Calculated properties

Compound & Case & Functional & Remark & Result \\
\hline
Ge dangling bond (backed by two Ge and one O) with added OH near the interface of Al2O3 on Ge(001) & 0.8 Å into the Ge from interface 1, the upper (001) face of Ge against Al2O3 & hybrid DFT (HSE06) & one site in one model; the site was built around H, so may be tight; a lower structure may be missing; the passivant also bonds to other atoms; not checked against measurements & E_bind (>0 = bound) relative to free OH•, charge 0 before and after 4.09 eV; binding energy (positive if bound) relative to a free OH radical (Fermi level at the VBM of Ge) 4.09 eV; binding energy (positive if bound) relative to a free OH radical (Fermi level at mid-gap of Ge) 3.86 eV; binding energy (positive if bound) relative to a free OH radical (Fermi level at the CBM of Ge) 3.52 eV \\
a Si dangling bond (backed by three Si) with added OH near the interface of HfO2 on Si(001) & 0.6 Å into the Si from interface 1, the upper (001) face of Si against HfO2 & hybrid DFT (HSE06) & one site in one model; a nearby site is lower; a lower state of another sort isn't counted; the site was built around H, so may be tight; a lower structure may be missing; not checked against measurements & binding energy (positive if bound) relative to a free OH radical (Fermi level at the VBM of Si) 4.22 eV \\
Si dangling bond (backed by two O and one Ge) with added OH near the interface of SiO2 on Ge(001) & 1.1 Å into the amorphous SiO2 from interface 2 & DFT (r2SCAN) & one site in one model; the site was built around H, so may be tight; a lower structure may be missing; not checked against measurements & binding energy (positive if bound) relative to a free OH radical (Fermi level at the VBM of Ge) 4.59 eV; binding energy (positive if bound) relative to a free OH radical (Fermi level at mid-gap of Ge) 4.72 eV; binding energy (positive if bound) relative to a free OH radical (Fermi level at the CBM of Ge) 4.86 eV \\
an As dangling bond (backed by one As, one Ga and one In) with added OH near the interface of Al2O3 on As-terminated In0.5Ga0.5As(001) & 0.9 Å into the In0.5Ga0.5As from interface 1, the upper As-terminated (001) face of In0.5Ga0.5As against Al2O3 & HISS & one site in one model; the carrier is trapped on other atoms nearby; the site was built around H, so may be tight; a lower structure may be missing; the passivant doesn't stay bonded at the defect; the defect moves or rebonds away from this site; not checked against measurements & binding energy (positive if bound) relative to a free OH radical (Fermi level at the VBM of In0.5Ga0.5As) 3.59 eV \\
Si dangling bond (backed by two N and one O) with added OH near the interface of Si2N2O on Si(001) & 3.5 Å into the amorphous Si2N2O from interface 1 & DFT (r2SCAN) & one site in one model; the site was built around H, so may be tight; a lower structure may be missing; not checked against measurements & E_bind (>0 = bound) relative to free OH•, charge 0 before and after 5.59 eV; binding energy (positive if bound) relative to a free OH radical (Fermi level at the VBM of Si) 5.59 eV; binding energy (positive if bound) relative to a free OH radical (Fermi level at mid-gap of Si) 5.59 eV; binding energy (positive if bound) relative to a free OH radical (Fermi level at the CBM of Si) 5.59 eV \\
Si dangling bond (backed by three O) with added OH near the interface of SiO2 on Si(001) & 3.1 Å into the amorphous SiO2 from interface 1 & HISS & one site in one model; the site was built around H, so may be tight; a lower structure may be missing; not checked against measurements & E_bind (>0 = bound) relative to free OH•, charge 0 before and after 6.25 eV; binding energy (positive if bound) relative to a free OH radical (Fermi level at the VBM of Si) 5.82 eV; binding energy (positive if bound) relative to a free OH radical (Fermi level at mid-gap of Si) 6.25 eV; binding energy (positive if bound) relative to a free OH radical (Fermi level at the CBM of Si) 6.25 eV \\
Si dangling bond (backed by two Si and one Ge) with added OH near the interface of HfO2/SiO2 on Si0.75Ge0.25(001) strained to Si & 0.5 Å into the Si0.75Ge0.25 from interface 1, the upper (001) face of Si0.75Ge0.25 against SiO2 & hybrid DFT (HSE06) & one site in one model; the site was built around H, so may be tight; a lower structure may be missing; not checked against measurements & E_bind (>0 = bound) relative to free OH•, charge 0 before and after 4.68 eV; binding energy (positive if bound) relative to a free OH radical (Fermi level at the VBM of Si0.75Ge0.25) 4.68 eV; binding energy (positive if bound) relative to a free OH radical (Fermi level at mid-gap of Si0.75Ge0.25) 4.68 eV; binding energy (positive if bound) relative to a free OH radical (Fermi level at the CBM of Si0.75Ge0.25) 4.33 eV \\
Ga dangling bond (backed by three N) with added OH near the interface of SiO2 on the polar faces of GaN & 0.7 Å into the GaN from interface 1, the Ga face, (0001), of GaN against SiO2 & HISS & one site in one model; the site was built around H, so may be tight; a lower structure may be missing; the defect moves or rebonds away from this site; not checked against measurements & E_bind (>0 = bound) relative to free OH•, charge +1 before and after 3.32 eV; binding energy (positive if bound) relative to a free OH radical (Fermi level at the VBM of GaN) 6.37 eV; binding energy (positive if bound) relative to a free OH radical (Fermi level at mid-gap of GaN) 4.34 eV \\